When the (010) surface of K2CaSn2S4 (C2/m, monoclinic) (8.1 Å film) is calculated with DFT (r2SCAN), the conduction band minimum below the vacuum level is 3.08 eV.
When the (100) surface of Rb2NiH4 (I4/mmm, tetragonal) (14.6 Å film) is calculated with DFT (PBEsol), the conduction band minimum below the vacuum level is 2.12 eV.
We ran DFT (r2SCAN) on the (001) surface of lanthanum vanadate (I41/a, tetragonal) (11.9 Å film) and found that its conduction band minimum below the vacuum level is 3.72 eV.
We ran optB88-vdW on the (11-20) surface of CsLiTlBi (R3m) (9.8 Å film) and found that its conduction band minimum below the vacuum level is 2.83 eV.
When the (010) surface of brookite TiO2 (Pbca) (13.8 Å film) is calculated with DFT (PBEsol), the conduction band minimum below the vacuum level is 5.48 eV. In the lab, TiO2 (phase not stated) shows an electron affinity of 3.9 eV.
When the (100) surface of ordered In0.8Ga0.2As0.2Sb0.8 (I-4m2, tetragonal) (6.7 Å film) is calculated with vdW-DF-cx, the conduction band minimum below the vacuum level is 4.33 eV.
We ran r2SCAN+rVV10 on a 2D sheet of Hf2TiS5Se (Cm, monoclinic) (3 layers) and found that its conduction band minimum below the vacuum level is 5.60 eV.
We ran DFT (PBEsol) on the (100) surface of Ga2AlN2P (Imm2, orthorhombic) (5.1 Å film) and found that its conduction band minimum below the vacuum level is 4.21 eV.
When the (100) surface of BaAlSiF (P4/nmm) (8.4 Å film) is calculated with HISS, the conduction band minimum below the vacuum level is 3.06 eV.
When a 2D sheet of ordered Sn0.75Ge0.25SSe (Pm, monoclinic) (2 layers) is calculated with optB88-vdW, the conduction band minimum below the vacuum level is 5.70 eV.
We ran DFT-LDA on the (010) surface of ordered InP0.25As0.75 (Cm, monoclinic) (6.4 Å film) and found that its conduction band minimum below the vacuum level is 4.63 eV.
When the (100) surface of ordered In0.4Al0.6P0.4As0.6 (C2, monoclinic) (18.2 Å film) is calculated with DFT (r2SCAN), the conduction band minimum below the vacuum level is 3.42 eV.
We ran DFT (r2SCAN) on a 2D sheet of BiGaSnTe (R3m, rhombohedral) (2 layers) (remark: doubtful) and found that its conduction band minimum below the vacuum level is 3.85 eV.
We ran HSE12 on the (100) surface of NaO2Cl (C2/c) (5.8 Å film) and found that its conduction band minimum below the vacuum level is 1.10 eV.
When the (110) surface of Al2NP (Pmc21, orthorhombic) (6.0 Å film) is calculated with hybrid DFT (HSE06), the conduction band minimum below the vacuum level is 3.07 eV.
We ran HSE03 on the (001) surface of orthorhombic CaZrO3 (Pnma) (11.1 Å film) and found that its conduction band minimum below the vacuum level is 1.52 eV.